DFT (PBEsol) run on (101) surface of α-cristobalite SiO2 with 4.9 Q³ silanols/nm², band of the bend of OH bonded to Si (mixed with the motion of the slab's own bonds; Si-O stretch of OH bonded to Si; the higher in wavenumber of 2 such; 5 modes per cell) at the reacting site before the step O-H* + Si(nPr)(OMe)3 → O-Si(nPr)(OMe)2* + MeOH, simulation cell of 1.6 nm² (remark: such values missed their lab check in r2SCAN+rVV10) finished: intensity-weighted average harmonic wavenumber = 972 1/cm
DFT (PBEsol) run on β-Si3N4(0001) with surface densities of 6.0 nm⁻² for NH2 and 6.0 nm⁻² for NH, band of the bend of CH bonded to two C and Hf (the 5th highest in wavenumber of 5 such; 5 modes per cell) at the reacting site after the step N-H* + Hf(MeCp)2Me(OMe) → N-Hf(MeCp)2(OMe)* + CH4, simulation cell of 1.5 nm² (remark: such values missed their lab check in r2SCAN+rVV10; the product may have lower forms) finished: intensity-weighted average harmonic wavenumber = 788 1/cm
DFT (PBEsol) run on otherwise H-covered Si(001)-2×1, band of the Ge-O stretch of OH bonded to Ge (one mode per cell) at the reacting site after the step H2O(g) → OH* + H* (at the two atoms of one dimer (bare Ge and bare Ge)), 2.4 nm² cell (remark: the product may have lower forms) finished: harm. freq. = 627 1/cm
r2SCAN+rVV10 run on (110)-oriented germanium with hydrogen surface termination outside the reaction site, band of the antisymmetric Si-H stretch of SiH3 bonded to Ge (2 modes per cell) at the reacting site after the step SiH4(g) → SiH3* + H* (at two bonded surface atoms (bare Ge and bare Ge)), simulation cell of 1.4 nm² (remark: the product may have lower forms) finished: intensity-weighted average harmonic wavenumber = 2224 1/cm, anharmonic vibrational frequency in the Morse approximation = 2147 1/cm, ν̃_harm with H replaced by ²H = 1606 1/cm
HSE06 at r2SCAN's lattice run on 4H-SiC, Si–vacancy defect pair (Si_C–V_C), 4H polytype, charge +2, C1 symmetry, local vibrational mode: the 2nd highest of 2, in a phonon gap (remark: its lab check passed, but had no case like this) finished: harm. freq. = 650 1/cm
HSE06 at r2SCAN's lattice run on ferroelectric orthorhombic HfO2, H–O defect pair (H_i–O_i), charge +1, at a 3-fold site of O, C1 symmetry, local vibrational mode: the 2nd highest of 4, mainly a stretch of O-O (remark: its lab check passed, but had no case like this; the structure may be metastable in r2SCAN) finished: harm. freq. = 1066 1/cm
r2SCAN+rVV10 run on OH-terminated α-Al2O3(0001) with 15.3 bridging OH nm⁻², band of the O-H stretch of OH bonded to two Al (the lower in wavenumber of 2 such; one mode per cell) at the reacting site after the step O-H* + O-HfCl3* → (O)2HfCl2* + HCl (earlier: HfCl4 binds at O-H and loses Cl as HCl), simulation cell of 1.4 nm² (remark: such values missed their lab check in r2SCAN+rVV10; the product may have lower forms) finished: harm. freq. = 3778 1/cm, anharmonic vibrational frequency in the Morse approximation = 3589 1/cm, ν̃_harm with H replaced by ²H = 2750 1/cm